r²SCAN with spin–orbit coupling run on orthorhombic SrAg2GeS4 in Pmn21, #31 finished: spin splitting of the valence band = 0.00 meV, energy separation of the spin-split conduction bands = 0.00 meV
r²SCAN with spin–orbit coupling run on triclinic C30H46 in P-1, #2 finished: spin splitting of the valence band = 0.00 meV, linear-in-k valence-band spin-splitting parameter = 0.00 eV Å, energy separation of the spin-split conduction bands = 0.00 meV, coefficient α of the linear-in-k spin splitting in the conduction band = 0.00 eV Å
r²SCAN with spin–orbit coupling run on corundum-type indium sesquioxide in R-3c, #167 finished: spin splitting of the valence band = 0.00 meV, linear-in-k valence-band spin-splitting parameter = 0.00 eV Å, energy separation of the spin-split conduction bands = 0.00 meV, coefficient α of the linear-in-k spin splitting in the conduction band = 0.00 eV Å
r²SCAN with spin–orbit coupling run on rhombohedral NaBaSc(BO3)2 in R-3, #148 finished: spin splitting of the valence band = 0.00 meV, linear-in-k valence-band spin-splitting parameter = 0.00 eV Å, energy separation of the spin-split conduction bands = 0.00 meV, coefficient α of the linear-in-k spin splitting in the conduction band = 0.00 eV Å
r²SCAN with spin–orbit coupling run on monoclinic NaClF6 in C2/m, #12 finished: spin splitting of the valence band = 0.00 meV, linear-in-k valence-band spin-splitting parameter = 0.00 eV Å, energy separation of the spin-split conduction bands = 0.00 meV, coefficient α of the linear-in-k spin splitting in the conduction band = 0.00 eV Å
r²SCAN with spin–orbit coupling run on monoclinic C8H14ClN3O4S in P21, #4 finished: spin splitting of the valence band = 0.00 meV, energy separation of the spin-split conduction bands = 0.00 meV
r²SCAN with spin–orbit coupling run on orthorhombic BaSbO2I in Cmcm, #63 finished: spin splitting of the valence band = 0.00 meV, linear-in-k valence-band spin-splitting parameter = 0.00 eV Å, energy separation of the spin-split conduction bands = 0.00 meV, coefficient α of the linear-in-k spin splitting in the conduction band = 0.00 eV Å
r²SCAN with spin–orbit coupling run on trigonal Ge3SiO8 in P3221, #154 finished: spin splitting of the valence band = 0.00 meV, energy separation of the spin-split conduction bands = 0.00 meV
r²SCAN with spin–orbit coupling run on monoclinic Tl2TiS3 in P21/m, #11 finished: spin splitting of the valence band = 0.00 meV, linear-in-k valence-band spin-splitting parameter = 0.00 eV Å, energy separation of the spin-split conduction bands = 0.00 meV, coefficient α of the linear-in-k spin splitting in the conduction band = 0.00 eV Å
r²SCAN with spin–orbit coupling run on monoclinic Na2SrThCl8 in P2/m, #10 finished: spin splitting of the valence band = 0.00 meV, linear-in-k valence-band spin-splitting parameter = 0.00 eV Å, energy separation of the spin-split conduction bands = 0.00 meV, coefficient α of the linear-in-k spin splitting in the conduction band = 0.00 eV Å
r²SCAN with spin–orbit coupling run on SeOF in P1 finished: spin splitting of the valence band = 5 meV, linear-in-k valence-band spin-splitting parameter = 0.09 eV Å, energy separation of the spin-split conduction bands = 13 meV, coefficient α of the linear-in-k spin splitting in the conduction band = 0.20 eV Å
r²SCAN with spin–orbit coupling run on MgS in P63/m finished: spin splitting of the valence band = 0.00 meV, linear-in-k valence-band spin-splitting parameter = 0.00 eV Å, energy separation of the spin-split conduction bands = 0.00 meV, coefficient α of the linear-in-k spin splitting in the conduction band = 0.00 eV Å
r²SCAN with spin–orbit coupling run on hexagonal BaYSi4N7 in P63mc, #186 finished: spin splitting of the valence band = 0.00 meV, energy separation of the spin-split conduction bands = 0.00 meV
r²SCAN with spin–orbit coupling run on rhombohedral potassium tetrabromogallate in R3c, #161 finished: spin splitting of the valence band = 0.00 meV, energy separation of the spin-split conduction bands = 0.00 meV
r²SCAN with spin–orbit coupling run on rhombohedral C8H24O12Si8 in R-3, #148 finished: spin splitting of the valence band = 0.00 meV, linear-in-k valence-band spin-splitting parameter = 0.00 eV Å, energy separation of the spin-split conduction bands = 0.00 meV, coefficient α of the linear-in-k spin splitting in the conduction band = 0.00 eV Å
r²SCAN with spin–orbit coupling run on triclinic C17H12F4O in P-1, #2 finished: spin splitting of the valence band = 0.00 meV, linear-in-k valence-band spin-splitting parameter = 0.00 eV Å, energy separation of the spin-split conduction bands = 0.00 meV, coefficient α of the linear-in-k spin splitting in the conduction band = 0.00 eV Å
r²SCAN with spin–orbit coupling run on triclinic C18H24N6O6S2 in P-1, #2 finished: spin splitting of the valence band = 0.00 meV, linear-in-k valence-band spin-splitting parameter = 0.00 eV Å, energy separation of the spin-split conduction bands = 0.00 meV, coefficient α of the linear-in-k spin splitting in the conduction band = 0.00 eV Å
r²SCAN with spin–orbit coupling run on trigonal Zn4B2S6O25 in P-3, #147 finished: spin splitting of the valence band = 0.00 meV, linear-in-k valence-band spin-splitting parameter = 0.00 eV Å, energy separation of the spin-split conduction bands = 0.00 meV, coefficient α of the linear-in-k spin splitting in the conduction band = 0.00 eV Å
r²SCAN with spin–orbit coupling run on triclinic BaAsO3 in P1, #1 finished: spin splitting of the valence band = 11 meV, energy separation of the spin-split conduction bands = 0.00 meV
r²SCAN with spin–orbit coupling run on Na2PbRh2O6 in C2/m finished: spin splitting of the valence band = 0.00 meV, linear-in-k valence-band spin-splitting parameter = 0.00 eV Å, energy separation of the spin-split conduction bands = 0.00 meV, coefficient α of the linear-in-k spin splitting in the conduction band = 0.00 eV Å
r²SCAN with spin–orbit coupling run on rhombohedral CsYBe2F8 in R32, #155 finished: spin splitting of the valence band = 36 meV, linear-in-k valence-band spin-splitting parameter = 0.18 eV Å, energy separation of the spin-split conduction bands = 0.00 meV
r²SCAN with spin–orbit coupling run on trigonal Na2SnGeP2 in P3m1, #156 finished: spin splitting of the valence band = 7 meV, energy separation of the spin-split conduction bands = 24 meV
r²SCAN with spin–orbit coupling run on monoclinic CaVO2(PO4) in P21/c, #14 finished: spin splitting of the valence band = 0.00 meV, linear-in-k valence-band spin-splitting parameter = 0.00 eV Å, energy separation of the spin-split conduction bands = 0.00 meV, coefficient α of the linear-in-k spin splitting in the conduction band = 0.00 eV Å
r²SCAN with spin–orbit coupling run on monoclinic HgP2 in P21/c, #14 finished: spin splitting of the valence band = 0.00 meV, linear-in-k valence-band spin-splitting parameter = 0.00 eV Å, energy separation of the spin-split conduction bands = 0.00 meV, coefficient α of the linear-in-k spin splitting in the conduction band = 0.00 eV Å
r²SCAN with spin–orbit coupling run on cubic NbRhGe in F-43m, #216 finished: spin splitting of the valence band = 29 meV, energy separation of the spin-split conduction bands = 0.00 meV, coefficient α of the linear-in-k spin splitting in the conduction band = 0.05 eV Å
r²SCAN with spin–orbit coupling run on monoclinic Tl2SbBr5 in C2, #5 finished: spin splitting of the valence band = 61 meV, energy separation of the spin-split conduction bands = 4 meV
r²SCAN with spin–orbit coupling run on monoclinic K5NaF6 in C2/m, #12 finished: spin splitting of the valence band = 0.00 meV, linear-in-k valence-band spin-splitting parameter = 0.00 eV Å, energy separation of the spin-split conduction bands = 0.00 meV, coefficient α of the linear-in-k spin splitting in the conduction band = 0.00 eV Å
r²SCAN with spin–orbit coupling run on triclinic K3BiO4 in P-1, #2 finished: spin splitting of the valence band = 0.00 meV, linear-in-k valence-band spin-splitting parameter = 0.00 eV Å, energy separation of the spin-split conduction bands = 0.00 meV, coefficient α of the linear-in-k spin splitting in the conduction band = 0.00 eV Å
r²SCAN with spin–orbit coupling run on tetragonal zinc tetraphosphide in P41212, #92 finished: spin splitting of the valence band = 7 meV, energy separation of the spin-split conduction bands = 4 meV
r²SCAN with spin–orbit coupling run on LuScN2 in R-3m finished: spin splitting of the valence band = 0.00 meV, linear-in-k valence-band spin-splitting parameter = 0.00 eV Å, energy separation of the spin-split conduction bands = 0.00 meV, coefficient α of the linear-in-k spin splitting in the conduction band = 0.00 eV Å
r²SCAN with spin–orbit coupling run on hexagonal RbMg(CO3)F in P-62m, #189 finished: spin splitting of the valence band = 0.00 meV, energy separation of the spin-split conduction bands = 0.00 meV
r²SCAN with spin–orbit coupling run on La2S3 in Pnma finished: spin splitting of the valence band = 0.00 meV, linear-in-k valence-band spin-splitting parameter = 0.00 eV Å, energy separation of the spin-split conduction bands = 0.00 meV, coefficient α of the linear-in-k spin splitting in the conduction band = 0.00 eV Å